gas-phase reaction SiMe3(NC4H8) + HF → SiMe2F(NC4H8) + CH4, NC4H8: pyrrolidino
functional: r2SCAN-D4//PBE0-D3(BJ)
remark: not checked against measurements; the barrier from the reactants' complex may be much higher
activation enthalpy at 298 K (one step, from separated reactants): 106.5 kJ/mol

gas-phase reaction between MoCl4 and CH3 yielding MoCl3 and CH3Cl by abstraction
functional: CCSD(T)//ωB97X-D3(BJ)
remark: the same calculation in ωB97M-V missed its lab check on activation energies; its basis overbinds saddles with such heavy atoms, so the barrier is probably too low
activation enthalpy at 298 K (from separated reactants, quartet path): 40.4 kJ/mol

the gas-phase silylation SiH2Cl2 + Si2Cl6 → SiH2ClSiCl3 + SiCl4
functional: PBE0-D3(BJ)//ωB97X-D3(BJ)
remark: not checked against measurements
activation enthalpy at 298 K (from separated reactants, singlet path): 245.2 kJ/mol

gas-phase reaction SiH3OCH(CH3)2 → SiHOCH(CH3)2 + H2
functional: RPBE//PBE0-D3(BJ)
remark: the same calculation in ωB97M-V missed its lab check on main-group barriers
activation enthalpy at 298 K (one step): 231.0 kJ/mol

gas-phase reaction CH2CHCHCCCH2 → CH2CHCCCCH + H2
functional: r2SCAN+rVV10//PBE0-D3(BJ)
remark: the same calculation in ωB97M-V missed its lab check on main-group barriers
activation enthalpy at 298 K (one step): 327.6 kJ/mol

gas-phase reaction TaI5 + H2O → TaI4(OH) + HI
functional: CCSD(T)//PBE0-D3(BJ)
remark: not checked against measurements; the barrier from the reactants' complex may be much higher
activation enthalpy at 298 K (one step, from separated reactants): 18.7 kJ/mol

formation of MoO(OH)2I2 from MoO2I2 and H2O via gas-phase addition
functional: CCSD(T)//ωB97X-D3(BJ)
remark: not checked against measurements; its basis overbinds saddles with such heavy atoms, so the barrier is probably too low
activation enthalpy at 298 K (from separated reactants, singlet path): 83.7 kJ/mol

the gas-phase reaction Ir(iPr-amd)3 + H2O → Ir(OH)(iPr-amd)2 + HiPr-amd, iPr-amd: N,N'-diisopropylacetamidinato
functional: PBE0-D3(BJ)
remark: not checked against measurements; the saddle lies below the separated products; the barrier from the reactants' complex may be much higher
activation enthalpy at 298 K (one step, from separated reactants): 86.9 kJ/mol
activation entropy at 298 K and 1 bar (one step, from separated reactants): -156 J/(mol K)

gas-phase conversion of SiH2Cl2 to SiHCl2N(CH3)2 via protonolysis by HN(CH3)2 with release of H2
functional: PBE0-D3(BJ)//ωB97X-D3(BJ)
remark: the same calculation in ωB97M-V missed its lab check on activation energies
activation enthalpy at 298 K (from separated reactants, singlet path): 98.9 kJ/mol

gas-phase conversion of Rh(CH2CHCH2)3 to Rh(CH2CHCH2)2(HCOO) via protonolysis by HCOOH with release of CH3CHCH2
functional: PBE0-D3(BJ)//ωB97X-D3(BJ)
remark: the same calculation in ωB97M-V missed its lab check on activation energies; part of the path wasn't followed, so the barrier may be higher
activation enthalpy at 298 K (from separated reactants, singlet path): 49.1 kJ/mol

the gas-phase reaction Mo(N(CH3)2)4 + cyclo[CH2SiH2CH2SiH2] → Mo(CH2SiH2CH2SiH2N(CH3)2)(N(CH3)2)3, second reactant: a molecular model of a carbosilane ring of two Si; surface modeled: a low-k organosilicate
functional: r2SCAN-D4//ωB97X-D3(BJ)
remark: not checked against measurements; another of the model's groups binds in the highest saddle, which may lie too low
activation enthalpy at 298 K (from separated reactants, singlet path): 50.6 kJ/mol

Rh(CH2CHCH2)3 + Al(CH3)3 → Rh(CH2CHCH2)2(CH3) + Al(CH2CHCH2)(CH3)2 (gas-phase ligand exchange)
functional: r2SCAN-D4//ωB97X-D3(BJ)
remark: not checked against measurements; the saddle lies below the separated products; part of the path wasn't followed, so the barrier may be higher; a lower saddle may exist
activation enthalpy at 298 K (from separated reactants, singlet path): 56.4 kJ/mol

gas-phase reaction HfCl3(StBu) → HfCl3(SH) + Me2C=CH2
functional: ωB97M(2)//PBE0-D3(BJ)
remark: not checked against measurements
activation enthalpy at 298 K (one step): 170.9 kJ/mol

gas-phase reaction Rh(EtCp)(chd) → Rh(cyclo[CH2CHCHCHCHCH]) + EtCpH, EtCpH: 1-ethylcyclopentadiene, chd: 1,3-cyclohexadiene
functional: PBE0-D3(BJ)
remark: the same calculation in ωB97M-V missed its lab check on main-group barriers; the saddle lies below the separated products
activation enthalpy at 298 K (one step): 280.8 kJ/mol
activation entropy at 298 K and 1 bar (one step): 0 J/(mol K)

TaI5 + SiH3N(CH3)2 → Ta(N(CH3)2)I4 + SiH3I (ligand exchange, gas phase)
functional: PW6B95-D3(BJ)//ωB97X-D3(BJ)
remark: not checked against measurements
activation enthalpy at 298 K (from separated reactants, singlet path): 20.8 kJ/mol

the gas-phase ligand exchange TiF4 + SiH2Cl2 → TiHF3 + SiHCl2F
functional: ωB97M-V//ωB97X-D3(BJ)
remark: not checked against measurements
activation enthalpy at 298 K (from separated reactants, singlet path): 92.1 kJ/mol

gas-phase reaction AsH2(OEt) → AsH3 + MeCHO
functional: ωB97M-V//PBE0-D3(BJ)
remark: not checked against measurements
activation enthalpy at 298 K (one step): 283.0 kJ/mol
Gibbs energy of activation at 298 K and 1 bar (one step): 282 kJ/mol
Gibbs energy of activation at 500 K and 1 bar (one step): 281 kJ/mol
Gibbs energy of activation at 700 K and 1 bar (one step): 281 kJ/mol

gas-phase reaction Si(OCH3)3(CH2CH2CH3) + Si(O)(OSiH3)3 → Si(OCH3)3(CH2CH2CH2) + Si(OH)(OSiH3)3, second reactant: a molecular model of a non-bridging oxygen, which is an Si-O radical; surface modeled: silica
functional: PW6B95-D3(BJ)//ωB97X-D3(BJ)
remark: not checked against measurements
activation enthalpy at 298 K (from separated reactants, doublet path): -37.7 kJ/mol

the gas-phase reaction RhCp(chd) + H2 → RhH(chd) + CpH, chd: 1,3-cyclohexadiene
functional: CCSD(T)//PBE0-D3(BJ)
remark: not checked against measurements; the saddle lies below the separated products; oxidative addition wasn't searched
activation enthalpy at 298 K (one step, from separated reactants): 179.1 kJ/mol

formation of MoO(NH2NH)(OH)F2 from MoO2F2 and N2H4 via gas-phase addition
functional: ωB97M-V//ωB97X-D3(BJ)
remark: not checked against measurements
activation enthalpy at 298 K (from separated reactants, singlet path): 55.6 kJ/mol

gas-phase reaction Al(C2H5)2Br → AlH(C2H5)Br + C2H4
functional: RPBE//PBE0-D3(BJ)
remark: the same calculation in ωB97M-V missed its lab check on main-group barriers
activation enthalpy at 298 K (one step): 124.2 kJ/mol

the gas-phase abstraction GeCl2 + H → GeCl + HCl
functional: CCSD(T)//ωB97X-D3(BJ)
remark: the same calculation in ωB97M-V missed its lab check on activation energies; its basis overbinds saddles with such heavy atoms, so the barrier is probably too low
activation enthalpy at 298 K (from separated reactants, doublet path): -8.8 kJ/mol

gas-phase reaction Al(N(CH3)2)2(CH3O) → AlH(N(CH3)2)2 + HCHO
functional: optB88-vdW//PBE0-D3(BJ)
remark: the same calculation in ωB97M-V missed its lab check on main-group barriers; the saddle lies below the separated products
activation enthalpy at 298 K (one step): 187.2 kJ/mol

gas-phase reaction Be(OiPr)2 → BeH(OiPr) + Me2CO
functional: r2SCAN-D4//PBE0-D3(BJ)
remark: not checked against measurements; the saddle lies below the separated products
activation enthalpy at 298 K (one step): 149.7 kJ/mol